First-principles data

According to r2SCAN, an O atom (bonded to 1 Ga and 2 Zn at 1.82 to 1.97 Å) in a-InGaZnO4 (low density, 5.24 g/cc) (defect-free, quenched sample 7) (remark: such values missed their lab check; a learned potential made the glass) has a ¹⁷O quadrupole coupling constant (C_Q) of 4.85 MHz and an EFG asymmetry parameter η of 0.48.

At the r2SCAN-D4/SMD//B3LYP-D4 with no outer waters level, the formation of trigonal-bipyramidal [Ga(OH)2(H2O)3]⁺(aq) from octahedral [Ga(OH)2(H2O)4]⁺(aq) (both singlets) (balanced by liquid water) (remark: not checked against measurements) shows a standard-state Gibbs free energy change (25 °C) of 3.0 kJ mol⁻¹.

At the HSE06 level, Ge migration by the vacancy mechanism in wurtzite AlN in P63mc (path: the lowest for long-range travel within one plane, on Al's site, paired with a vacancy of Al, charge -2) (remark: a rival form or path lies close; not checked against measurements) shows a ΔVm (> 0 if the migration barrier rises under compression) of -1.6 Å3, a rate of change of the diffusion barrier with equibiaxial tensile strain in the (001) plane of 89 meV/%, a minimum strain derivative of the migration barrier over orientations, uniaxial stress along [100] (tensile strain positive) of -25 meV/% and a highest change in migration barrier per unit tensile strain over all orientations, uniaxial stress along [100] of 145 meV/%.

At the optB88-vdW//rev-vdW-DF2 level, cyclo[CH(O)CH2CHCHCHCH](ads) + O(ads) → cyclo[CCH2CH(O)CHCHCH](ads) + OH(ads) on Mo(110) (remark: not checked against measurements) shows a surface reaction energy ΔE, each adsorbate in its own cell of 0.76 eV.